According to SevenNet-0 (machine-learned potential), BaSrCdTeO6 (Cm) has a lowest optical phonon at the zone centre (negative if imaginary) of 15.21 cm⁻¹. At the r2SCAN meta-GGA level, NbNiSi₂ (P4/nmm, no. 129) shows a lowest optical phonon at the zone centre (negative if imaginary) of 154.7 cm⁻¹. According to r2SCAN meta-GGA, La₂PtTe (R3̄m, no. 166) has a lowest optical phonon at the zone centre (negative if imaginary) of 68.56 cm⁻¹. According to DFT (PBEsol), Mg₂AsH (R3̄m, no. 166) has a lowest optical phonon at the zone centre (negative if imaginary) of -357.2 cm⁻¹. According to r2SCAN meta-GGA, HgSn4S5 (R-3m) (remark: doubtful: differences from other cells or methods may come from unequal k-meshes, smearings or other settings) has a lowest optical phonon at the zone centre (negative if imaginary) of -38.08 cm⁻¹. At the DFT (PBEsol) level, In₄GaAs₄Sb (R3m, no. 160) shows a lowest optical phonon at the zone centre (negative if imaginary) of 27.06 cm⁻¹. According to r2SCAN meta-GGA, CdHg₃ZnS₅ (Imm2, no. 44) (external pressure of 2 GPa) has a lowest optical phonon at the zone centre (negative if imaginary) of 10.34 cm⁻¹. At the vdW-DF-cx level, gamma''-NbNi₃ (I4/mmm, no. 139) shows a lowest optical phonon at the zone centre (negative if imaginary) of 157.4 cm⁻¹. According to r2SCAN meta-GGA, rubidium silicide (P6̄2m, no. 189) has a lowest optical phonon at the zone centre (negative if imaginary) of 15.29 cm⁻¹, a mean electronic relative permittivity of 3.958 and a long-wavelength refractive index (mean over directions) of 1.990. According to r2SCAN meta-GGA, Sr₂ZnSbBi (Pmmn, no. 59) has a lowest optical phonon at the zone centre (negative if imaginary) of 42.83 cm⁻¹. At the r2SCAN meta-GGA level, Cs₂P₂SO₅ (Imm2, no. 44) shows a lowest optical phonon at the zone centre (negative if imaginary) of -37.15 cm⁻¹, a mean electronic relative permittivity of 2.316 and a long-wavelength refractive index (mean over directions) of 1.522. At the r2SCAN meta-GGA level, B₄AlSb₃As₂ (Imm2, no. 44) shows a lowest optical phonon at the zone centre (negative if imaginary) of 60.10 cm⁻¹. At the r2SCAN meta-GGA level, Au₂HgCl₂Br₂ (C2, no. 5) (in the unit cell of Ag₂HgCl₂Br₂) shows a lowest optical phonon at the zone centre (negative if imaginary) of -28.64 cm⁻¹. According to MACE-MPA-0 (machine-learned potential), InNiSn (P4/nmm) has a lowest optical phonon at the zone centre (negative if imaginary) of 55.75 cm⁻¹. According to HSE06 hybrid DFT, rocksalt scandium nitride (-1.5% biaxial strain parallel to (110)) has a lowest optical phonon at the zone centre (negative if imaginary) of 314.1 cm⁻¹. At the PET-OMat-S (machine-learned potential) level, Ti5VNiPd (Pmm2) (+3% biaxial strain in the (100) plane) shows a lowest optical phonon at the zone centre (negative if imaginary) of 122.7 cm⁻¹. Experimentally, unstrained ZnSiP2 (I-42d) has an electronic permittivity of 9.4 (in the basal plane) and a refractive index of 3.06 (at 900 nm, in the basal plane, 300 K). At the r2SCAN meta-GGA level, chalcopyrite ZnSiP2 (I-42d) (-1% uniaxial strain along [110]) shows a lowest optical phonon at the zone centre (negative if imaginary) of 109.0 cm⁻¹, a mean electronic relative permittivity of 9.498 and a long-wavelength refractive index (mean over directions) of 3.082. According to r2SCAN meta-GGA, NaScRuH₆ (F4̄3m, no. 216) (in the unit cell of NaYRuH₆) has a lowest optical phonon at the zone centre (negative if imaginary) of 85.63 cm⁻¹, a mean electronic relative permittivity of 5.776, a long-wavelength refractive index (mean over directions) of 2.403 and a birefringence (extraordinary less ordinary index) of 0.000. At the DFT (PBEsol) level, CoCuAl (P4/nmm, no. 129) shows a lowest optical phonon at the zone centre (negative if imaginary) of 135.5 cm⁻¹. At the PET-OMat-S (machine-learned potential) level, TiTa₄Mo (C2/m, no. 12) (uniaxial strain ∥ [100]: -1.5%) shows a lowest optical phonon at the zone centre (negative if imaginary) of 99.46 cm⁻¹. According to DFT (PBEsol), RaSrSTe (R3m, no. 160) has a lowest optical phonon at the zone centre (negative if imaginary) of 67.95 cm⁻¹, a mean electronic relative permittivity of 5.692, a long-wavelength refractive index (mean over directions) of 2.386 and a birefringence (extraordinary less ordinary index) of -0.003. According to PET-OMAD-S (machine-learned potential), BaAu₂Ga₂ (I4/mmm, no. 139) has a lowest optical phonon at the zone centre (negative if imaginary) of 54.99 cm⁻¹. At the DFT (PBEsol) level, CdMg3S2Te2 (Pm) (+1.5% biaxial strain in the (001) plane, other dimensions held) shows a lowest optical phonon at the zone centre (negative if imaginary) of 40.53 cm⁻¹. According to MACE-MPA-0 (machine-learned potential), Ti₃C (R3̄c, no. 167) has a lowest optical phonon at the zone centre (negative if imaginary) of 107.5 cm⁻¹. At the DFT (PBEsol) level, Ag₂ZnHfTe₄ (I4̄2m, no. 121) shows a lowest optical phonon at the zone centre (negative if imaginary) of 27.47 cm⁻¹. According to r2SCAN+D3(BJ), InGaS2Se (Cmc21) has a lowest optical phonon at the zone centre (negative if imaginary) of 39.48 cm⁻¹. At the PET-OMat-S (machine-learned potential) level, InAlB₂P₄ (Pmm2, no. 25) (external pressure of 10 GPa) shows a lowest optical phonon at the zone centre (negative if imaginary) of 68.72 cm⁻¹. According to DFT (PBEsol), MgHg₆Se₆Te (R3m, no. 160) has a lowest optical phonon at the zone centre (negative if imaginary) of 13.40 cm⁻¹, a mean lattice thermal conductivity at 300 K of 1.088 W/(m K), a lattice thermal conductivity across the c axis at 300 K of 1.146 W/(m K), a lattice thermal conductivity along the c axis at 300 K of 0.973 W/(m K) and a mean lattice thermal conductivity at 300 K with a single isotope of each element of 1.093 W/(m K). According to r2SCAN meta-GGA, SrZn2Al2 (P4/mmm) has a lowest optical phonon at the zone centre (negative if imaginary) of 134.8 cm⁻¹, a resistivity from phonons at 300 K (in the basal plane) of 10.29 μΩ cm, a resistivity from phonons at 300 K (along c) of 14.42 μΩ cm, an electron-phonon coupling constant λ of 0.317 and an electrons' mean free path at 300 K of 13.18 nm. According to r2SCAN meta-GGA, ZrPtAg (I4mm) (on the lattice of TiPtAg) has a lowest optical phonon at the zone centre (negative if imaginary) of 155.0 cm⁻¹. According to PET-MAD-S 1.6 (machine-learned potential), MgCd₄Se₅ (R3m, no. 160) has a lowest optical phonon at the zone centre (negative if imaginary) of 25.16 cm⁻¹, a mean lattice thermal conductivity at 300 K of 5.884 W/(m K), a lattice thermal conductivity across the c axis at 300 K of 6.330 W/(m K), a lattice thermal conductivity along the c axis at 300 K of 4.993 W/(m K) and a mean lattice thermal conductivity at 300 K with a single isotope of each element of 6.035 W/(m K). At the r2SCAN meta-GGA level, CdMgSTe (Pmm2) (-1.5% biaxial strain in the (100) plane) shows a lowest optical phonon at the zone centre (negative if imaginary) of 54.11 cm⁻¹, a mean electronic relative permittivity of 5.447 and a long-wavelength refractive index (mean over directions) of 2.334.